MgFeCrO4 (Imma), (001) surface / r2SCAN+U (remark: may be polar) / surface energy σ: 1.64 J/m²
Zn2BeO3 (Cc), (010) surface / r2SCAN meta-GGA / surface energy σ: 1.19 J/m²
Ni2Ir (Cmcm), (131) surface / r2SCAN+rVV10 / surface energy σ: 2.54 J/m²
Sc3HfSi8 (scandium hafnium silicide) (Pmm2), (110) slab / r2SCAN meta-GGA / surface energy σ: 1.45 J/m²
Zr4TaAl3 intermetallic (I4/mcm), (001) slab / DFT (PBEsol) / surface energy σ: 2.06 J/m²
Cu5Al3 intermetallic (Cmmm), (001) slab / r2SCAN meta-GGA / surface energy σ: 1.41 J/m²
Li5YS4 (lithium yttrium sulfide) (Immm), (121) slab / r2SCAN meta-GGA / surface energy σ: 0.45 J/m²
TlAg7Cd16Ga8S32 (Cm), (110) slab / r2SCAN meta-GGA / surface energy σ: 0.31 J/m²
Be2SnSiP4 (I-4), (121) slab / r2SCAN meta-GGA / surface energy σ: 1.13 J/m²
Ga16Sn7OsO32 (Cm), (001) surface / r2SCAN meta-GGA / surface energy σ: 0.75 J/m²
Y2InGe2 (yttrium indium germanide) (P4/mbm), (211) slab / r2SCAN meta-GGA / surface energy σ: 0.88 J/m²
Zr4AuIn3 intermetallic (P4/mmm), (103) slab / r2SCAN meta-GGA / surface energy σ: 1.48 J/m²
CuZnGaSe3 (Cm), (51-2) surface / r2SCAN meta-GGA / surface energy σ: 0.44 J/m²
MgHf2N3 (Pnma), (102) surface / r2SCAN meta-GGA / surface energy σ: 1.66 J/m²
Cu2HfGa intermetallic (P63/mmc), (0001) slab / r2SCAN meta-GGA / surface energy σ: 2.04 J/m²
Y2RhGa3 intermetallic (Cm), (001) slab / r2SCAN+rVV10 / surface energy σ: 1.37 J/m²